Computed values

a free-standing (001) film of 8 cation layers cut from polar orthorhombic (Pca21) ZrO2, polar axis c, with 2 H2O taken up on each face and 1 × (H⁺ taken off on the positive face and H⁺ added on the negative face) per 27 Å² cell / LDA on r²SCAN+rVV10 geometries (remark: not checked against measurements; sensitive to the arrangement of H) / vacuum level at the polarization's positive face minus that at its negative face 0.57 eV
Pca2_1 HfO₂ (101) slab in vacuum (8 cation layers), polar axis along c, each face with 1 extra O in peroxide form per 36 Å² surface cell / PBEsol on r²SCAN+rVV10 geometries (remark: not checked against measurements; it may have no barrier to the lower form; only metastable) / vacuum level at the polarization's positive face minus that at its negative face -1.97 eV
Pca2_1 Hf₀.₅Zr₀.₅O₂ (001) slab in vacuum (6 cation layers), polar axis [001], Hf planes alternating with Zr planes, adsorbed F⁻ (positive face) and H⁺ (negative face), each at a coverage of 1 per 26 Å² / r²SCAN on r²SCAN+rVV10 geometries (remark: not checked against measurements; sensitive to the arrangement of H) / vacuum level at the polarization's positive face minus that at its negative face -0.02 eV
a free-standing (0001) film of 6 cation layers cut from wurtzite (P63mc) AlN, bare / LDA on r²SCAN+rVV10 geometries (remark: not checked against measurements; unsure, as the film's gap is nearly or fully closed in r2SCAN+rVV10; it may have no barrier to the lower form; only metastable) / vacuum level at the polarization's positive face minus that at its negative face -2.04 eV
unsupported (0001) nanosheet of 6 cation layers taken from the wurtzite polymorph of GaN (P6_3mc), 2×2 lateral supercell (A = 35 Å²), F⁻ anions added on the positive polar face and H⁺ cations on the negative one, 3 per face / PBEsol on r²SCAN+rVV10 geometries (remark: not checked against measurements; sensitive to the arrangement of H) / vacuum level at the polarization's positive face minus that at its negative face 3.38 eV